First-principles data

r²SCAN+rVV10 predicts that orthorhombic Ca₂SnO₄ (010)/cubic Si (111) has a work of separation of 2.69 J m-2, a d_min (film–substrate) of 1.64 Å and an interface dipole barrier of -0.0912 eV. r²SCAN+rVV10 gives the MgCl₂/HfSSe vdW heterojunction an interlayer binding energy of 10.6 meV/Å², an interface spacing of 3.50 Å and an interfacial dipole step ΔV of -0.0838 eV. r²SCAN+rVV10 with HSE06 band edges predicts that tetragonal AlInP₂ (112) [zincblende (110)] with a cubic NiSi₂ (111) overlayer (remark: this method failed a lab check: a barrier's change between two metals on one substrate) has an n-type Schottky barrier height of 1.03 eV and a p-type Schottky barrier height of 1.16 eV. r²SCAN+rVV10 with HSE06 band edges predicts that SiO₂ (001) (I4̄2d) with a tetragonal Ti₄O₅ (001) overlayer (remark: this method failed a lab check: a barrier's change between two metals on one substrate) has an n-type Schottky barrier height of 2.53 eV and a p-type Schottky barrier height of 5.30 eV. r²SCAN+rVV10 gives tetragonal In (110)/tetragonal TiGa₃ (112), coincidence cell 2 a work of separation of 1.38 J m-2, a d_min (film–substrate) of 2.92 Å and a work function difference (In minus TiGa₃) of -0.154 eV. r²SCAN+rVV10 predicts that cubic LaSe (100)/cubic Cu (111) has a work of separation of 1.73 J m-2, a d_min (film–substrate) of 2.75 Å and a work function difference (LaSe minus Cu) of -2.68 eV. r²SCAN+rVV10 with HSE06 band edges gives orthorhombic BaTiO₃ (100) with a monoclinic ZnAs₂ (100) overlayer a valence band discontinuity ΔE_v (positive if higher in ZnAs₂) of 3.10 eV and a conduction band discontinuity ΔE_c (positive if higher in ZnAs₂) of 0.466 eV. r²SCAN+rVV10 with HSE06 band edges gives cubic InP (110) with a hexagonal AgCoO₂ (101̄0) overlayer a valence band discontinuity ΔE_v (positive if higher in AgCoO₂) of -0.689 eV and a conduction band discontinuity ΔE_c (positive if higher in AgCoO₂) of 0.724 eV. r²SCAN+rVV10 gives TiAl(101) on KBr(001) (rock salt structure) an equilibrium interface separation d_eq of 3.02 Å. r²SCAN+rVV10 predicts that P4/nmm TaMoN(001) on F-43m ZnS(110) has a d_min (film–substrate) of 2.65 Å and an interface dipole barrier of -1.96 eV. r²SCAN+rVV10 gives Pm-3m TbZn(110) on R-3c AlF3(01-12) (remark: this method failed a lab check: work of separation) a work of separation of 1.03 J m-2. HSE06 + spin-orbit coupling gives the Si₀.₇₅Ge₀.₂₅/Si₀.₉₃₇₅Ge₀.₀₆₂₅ heterojunction, coherently strained to (001)-oriented Ge a conduction band discontinuity ΔE_c (positive if higher in Si₀.₉₃₇₅Ge₀.₀₆₂₅) of -0.151 eV, a valence band discontinuity ΔE_v (positive if higher in Si₀.₇₅Ge₀.₂₅) of 0.0824 eV, a calculated band gap of Si₀.₇₅Ge₀.₂₅ of 0.537 eV and a calculated band gap of Si₀.₉₃₇₅Ge₀.₀₆₂₅ of 0.468 eV. r²SCAN+rVV10 gives hexagonal YB₂ (101̄1)/orthorhombic Ag₃Sn (001), coincidence cell 4 a work of separation of 2.17 J m-2, a d_min (film–substrate) of 2.27 Å and a work function difference (YB₂ minus Ag₃Sn) of -0.986 eV. r²SCAN+rVV10 with HSE06 band edges predicts that Cmcm InVO4(010) on P42/mnm TiO2(110) has a valence band discontinuity ΔE_v (positive if higher in InVO₄) of -2.47 eV and a conduction band discontinuity ΔE_c (positive if higher in InVO₄) of -1.20 eV. r²SCAN+rVV10 predicts that tetragonal FeSn₂ (101)/tetragonal Sn (110) has a work of separation of 1.31 J m-2, a d_min (film–substrate) of 2.70 Å and a work function difference (FeSn₂ minus Sn) of -0.281 eV. a dielectric-dependent hybrid + spin-orbit coupling predicts that the β-In₀.₂₅Ga₁.₇₅O₃/β-Ga₂O₃ heterojunction, coherently strained to (010)-oriented β-In₀.₂₅Ga₁.₇₅O₃ has a conduction band discontinuity ΔE_c (positive if higher in β-Ga₂O₃) of 0.180 eV, a calculated band gap of β-In₀.₂₅Ga₁.₇₅O₃ of 4.75 eV and a calculated band gap of β-Ga₂O₃ of 4.86 eV. r²SCAN+rVV10 gives cubic TmAu (110)/orthorhombic SrCaGe (100) a d_min (film–substrate) of 2.89 Å and an interface dipole barrier of 1.53 eV. r2SCAN gives ZrAs (space group Fm-3m) a formation enthalpy of -1.27 eV atom⁻¹. a dielectric-dependent hybrid + spin-orbit coupling gives PbZr0.75Sn0.25O3/LaScO3 on Ba0.5Sr0.5Zr0.5Sn0.5O3(001) a valence band discontinuity ΔE_v (positive if higher in PbZr₀.₇₅Sn₀.₂₅O₃) of 0.677 eV, a calculated band gap of PbZr₀.₇₅Sn₀.₂₅O₃ of 3.54 eV and a calculated band gap of LaScO₃ of 6.06 eV. dielectric-dependent PBE0 predicts that amorphous Si0.7Ca0.3O1.7 on GaN (remark: a learned potential made the glass) has a calculated E_g,ins of 8.22 eV. r²SCAN+rVV10 gives P63/mmc Pm(0001) on I4/mmm Pr2O2Te(101) a d_min (film–substrate) of 2.29 Å and an interface dipole barrier of 2.14 eV. r²SCAN+rVV10 with HSE06 band edges gives cubic InP (110) with a HfO₂ (110) (Pca2₁) overlayer a valence band discontinuity ΔE_v (positive if higher in HfO₂) of -2.69 eV and a conduction band discontinuity ΔE_c (positive if higher in HfO₂) of 1.97 eV. r²SCAN+rVV10 gives P6/mmm NbAu2(11-20) on P63/mmc Hf3Al3C5(0001) a work of separation of 3.63 J m-2, a d_min (film–substrate) of 2.43 Å and a work function difference (NbAu₂ minus Hf₃Al₃C₅) of 1.67 eV. r²SCAN+rVV10 gives cubic PbTe (100)/rhombohedral NaRhO₂ (101̄4) a work of separation of 0.840 J m-2, a d_min (film–substrate) of 2.69 Å and an interface dipole barrier of 0.0897 eV.